According to DFT-r2SCAN, MgAu₂F₈ (space group No. 14) has a stiffness matrix element C44 of 18.8 GPa, a stiffness matrix element C55 of 34.8 GPa, a stiffness matrix element C66 of 8.3 GPa, a stiffness matrix element C15 of -0.8 GPa, a stiffness matrix element C25 of -1.9 GPa and a stiffness matrix element C35 of 8.1 GPa.

At the r2SCAN+rVV10 level, C₃H₅N₄NaO₆ (space group No. 14) shows a stiffness matrix element C46 of 5.0 GPa.